Computed values

PBE run on ScInN₂ (scandium indium nitride) (R3̄m), (0001) biaxial strain, ε = -1% finished: energy relative to the unstrained cell = 3.470 meV/atom, mean in-plane stress, positive in tension = -4.299 GPa
GFN1-xTB (tight binding) run on Al₂PAs (R3m), ε = +1.5% along [112̄0], all other strain components zero finished: energy relative to the unstrained cell = 1.766 meV/atom, uniaxial stress, positive in tension = 1.725 GPa
PBEsol run on Mg₃ZnO₄ (magnesium zinc oxide) (C2/m), biaxially strained by -3.6% in the (001) plane, cell otherwise fixed finished: energy relative to the unstrained cell = 35.26 meV/atom, mean in-plane stress, positive in tension = -17.79 GPa
r2SCAN run on B₄P₂AsSb (Pmm2), uniaxial strain ε = +2% along [001] finished: energy relative to the unstrained cell = 4.452 meV/atom, uniaxial stress, positive in tension = 5.367 GPa
SevenNet-l3i5 (machine-learned potential) run on SnGe₃Si₈ (P3m1), uniaxial strain ε = +1% along [0001] finished: energy relative to the unstrained cell = 0.792 meV/atom, uniaxial stress, positive in tension = 1.131 GPa
PET-OMat-S (machine-learned potential) run on Pb₂TiNbO₆ (lead titanium niobium oxide) (P4/mmm), +1.5% shear deformation between [100] and [001] finished: energy relative to the unstrained cell = 0.613 meV/atom, shear stress = 0.978 GPa
PBEsol run on CSi₃ (R3m), (0001) biaxial strain, ε = +2.4% (remark: doubtful) finished: energy relative to the unstrained cell = 5.551 meV/atom
PET-MAD-S 1.6 (machine-learned potential) run on matlockite-type SrFCl (P4/nmm), -2.4% biaxial strain in the (001) plane finished: energy relative to the unstrained cell = 5.594 meV/atom, mean in-plane stress, positive in tension = -1.965 GPa
PBEsol run on LaLuO3 (P3m1), +1% biaxial strain in the (0001) plane finished: energy relative to the unstrained cell = 2.214 meV/atom, mean in-plane stress, positive in tension = 2.622 GPa
PBEsol run on SnO (tin oxide), 2D slab, isotropic in-plane strain of +2% finished: energy relative to the unstrained cell = 5.904 meV/atom, mean in-plane stress, positive in tension = 1.411 N/m
B3LYP run on 3C-SiC (F4̄3m), +3.6% shear deformation between [001] and [110] (remark: doubtful: it includes the strain energy of another functional's geometry) finished: energy relative to the unstrained cell = 10.84 meV/atom
r2SCAN run on HfSTe, 2D slab, isotropic in-plane strain of +0.75% finished: energy relative to the unstrained cell = 1.320 meV/atom, mean in-plane stress, positive in tension = 0.823 N/m
SevenNet-0 (machine-learned potential) run on Y₃ScSi₆N₈O₆ (Cm), uniaxial strain ε = +0.5% along [100] finished: energy relative to the unstrained cell = 0.221 meV/atom, uniaxial stress, positive in tension = 1.196 GPa
non-SCC DFTB (tight binding) run on alpha-quartz SiO₂, biaxially strained by -3% in the (0001) plane, cell otherwise fixed finished: energy relative to the unstrained cell = 5.691 meV/atom, mean in-plane stress, positive in tension = -2.648 GPa
PET-OMat-S (machine-learned potential) run on hcp Ru (P63/mmc), -0.5% biaxial strain in the (0001) plane finished: energy relative to the unstrained cell = 1.381 meV/atom, mean in-plane stress, positive in tension = -3.224 GPa
PBEsol run on TaNbP2 (Pmm2), +2% uniaxial strain along [010] finished: energy relative to the unstrained cell = 5.012 meV/atom, uniaxial stress, positive in tension = 5.209 GPa
PET-OMAD-S (machine-learned potential) run on CoCuTe₄ (cobalt copper telluride) (P2₁/c), (001) biaxial strain, ε = +3% finished: energy relative to the unstrained cell = 14.45 meV/atom, mean in-plane stress, positive in tension = 3.407 GPa
MACE-MPA-0 (machine-learned potential) run on Ta2O5 (Cm), +1.5% shear strain between [010] and [001] finished: energy relative to the unstrained cell = 0.455 meV/atom, shear stress = 0.755 GPa
MACE-MPA-0 (machine-learned potential) run on ScIn3O6 (R3), +1% uniaxial strain along [11-20] finished: energy relative to the unstrained cell = 0.726 meV/atom, uniaxial stress, positive in tension = 1.830 GPa
PET-OMAD-S (machine-learned potential) run on CuPt-ordered In2PAs (R3m), +1.5% biaxial strain in the (10-10) plane finished: energy relative to the unstrained cell = 3.940 meV/atom, mean in-plane stress, positive in tension = 1.564 GPa
LDA run on Pb₂SSe (P4/nmm), +2.25% shear deformation between [100] and [001] finished: energy relative to the unstrained cell = 0.522 meV/atom, shear stress = 0.305 GPa
SevenNet-0 (machine-learned potential) run on BaSb2O6 (P-31m), +0.8% biaxial strain in the (0001) plane finished: energy relative to the unstrained cell = 1.458 meV/atom, mean in-plane stress, positive in tension = 1.775 GPa
GFN1-xTB (tight binding) run on WMoSe4, sheet, +0.8% uniaxial strain along a shortest lattice vector finished: energy relative to the unstrained cell = 0.565 meV/atom, uniaxial stress, positive in tension = 0.697 N/m
PET-MAD-S 1.6 (machine-learned potential) run on WMo₂C₃ (tungsten molybdenum carbide) (P6̄m2), ε = +2% along [11̄00], all other strain components zero finished: energy relative to the unstrained cell = 6.879 meV/atom, uniaxial stress, positive in tension = 10.73 GPa
PET-OMAD-S (machine-learned potential) run on Au-Ag-In-Sn compound Au₄AgIn₂Sn (Pmm2), uniaxial strain ε = -2.25% along [100] finished: energy relative to the unstrained cell = 0.845 meV/atom, uniaxial stress, positive in tension = -0.618 GPa
SevenNet-0 (machine-learned potential) run on CdAuP₃ (cadmium gold phosphide) (C2/m), (010) biaxial strain, ε = -2% finished: energy relative to the unstrained cell = 3.177 meV/atom, mean in-plane stress, positive in tension = -1.282 GPa
PBE run on Zn2GeSiN4 (P21), +4.5% biaxial strain in the (100) plane finished: energy relative to the unstrained cell = 47.98 meV/atom, mean in-plane stress, positive in tension = 14.50 GPa
PET-OMat-S (machine-learned potential) run on HfZrNbN3 (P3m1), +1.6% biaxial strain in the (0001) plane finished: energy relative to the unstrained cell = 6.559 meV/atom, mean in-plane stress, positive in tension = 5.737 GPa
PBE run on Ba₂SnTiO₆ (barium tin titanium oxide) (P4/mmm), (001) biaxial strain, ε = -1% finished: energy relative to the unstrained cell = 2.771 meV/atom, mean in-plane stress, positive in tension = -3.021 GPa
SCAN run on anatase (TiO₂), uniaxial strain ε = -1% along [110] finished: energy relative to the unstrained cell = 0.807 meV/atom, uniaxial stress, positive in tension = -1.877 GPa
PET-OMAD-S (machine-learned potential) run on InB2N3 (Cmc21), +0.75% biaxial strain in the (100) plane finished: energy relative to the unstrained cell = 1.994 meV/atom, mean in-plane stress, positive in tension = 5.065 GPa
PBE+D3(BJ) run on Sn3SSe5 (P3m1), -4.5% uniaxial strain along [0001] finished: energy relative to the unstrained cell = 5.283 meV/atom, uniaxial stress, positive in tension = -1.435 GPa